Computed values

Co4SiGe [Imma] by PBEsol (remark: without LO-TO splitting) → highest-frequency Γ mode without LO–TO splitting 433 cm^-1
Pb5ZnS6 [P-3m1] by SevenNet-l3i5 (machine-learned potential) (remark: without LO-TO splitting) → highest-frequency Γ mode without LO–TO splitting 243 cm^-1
BaNiIn [P-6m2] by PET-OMat-S (machine-learned potential) (remark: without LO-TO splitting) → highest-frequency Γ mode without LO–TO splitting 170 cm^-1
RhAg5 [P4/mmm] by r2SCAN (remark: without LO-TO splitting) → highest-frequency Γ mode without LO–TO splitting 188 cm^-1
Nb5Hf [C2/m], under uniaxial strain of -0.5% in the [100] direction by PET-OMat-S (machine-learned potential) (remark: without LO-TO splitting) → highest-frequency Γ mode without LO–TO splitting 189 cm^-1
chalcopyrite BeGeN2, +1.6% (100) biaxial strain by r2SCAN (remark: without LO-TO splitting) → highest-frequency Γ mode without LO–TO splitting 771 cm^-1
TaNi2Cu [P4/mmm] by PBEsol (remark: without LO-TO splitting) → highest-frequency Γ mode without LO–TO splitting 225 cm^-1
Sc2InN3 [P2/m] by r2SCAN (remark: without LO-TO splitting) → highest-frequency Γ mode without LO–TO splitting 638 cm^-1
Ta8Pd [I4/mmm], at 3 GPa by r2SCAN (remark: without LO-TO splitting) → highest-frequency Γ mode without LO–TO splitting 181 cm^-1
In5N2As3 [Imm2] by PET-MAD-S 1.6 (machine-learned potential) (remark: without LO-TO splitting) → highest-frequency Γ mode without LO–TO splitting 538 cm^-1
TiMnSn2O8 [Immm] by PBEsol (remark: without LO-TO splitting) → highest-frequency Γ mode without LO–TO splitting 773 cm^-1
CsRbPb2Cl6 [Pmn2_1], same cell size and shape as CsRbPb2Br6 by r2SCAN (remark: without LO-TO splitting) → highest-frequency Γ mode without LO–TO splitting 209 cm^-1
D019 Ni3Sn, under uniaxial strain of +1.2% in the [1-100] direction by PBEsol (remark: without LO-TO splitting) → highest-frequency Γ mode without LO–TO splitting 274 cm^-1
HfZr2Cu [P4/mmm], +1.6% (001) biaxial strain by r2SCAN (remark: without LO-TO splitting) → highest-frequency Γ mode without LO–TO splitting 174 cm^-1
HfTa2Pt2S10 [C2/m], +0.75% biaxial strain in the (100) plane by rVV10 (remark: without LO-TO splitting) → highest-frequency Γ mode without LO–TO splitting 355 cm^-1
InYO2 [P63/mmc], on the lattice of InBiO2 by SevenNet-0 (machine-learned potential) (remark: without LO-TO splitting) → highest-frequency Γ mode without LO–TO splitting 411 cm^-1